Compound, Space group, Functional, Theoretical band gap [eV]
Hg4MgSe4Te, "Imm2, #44", HISS, 0.63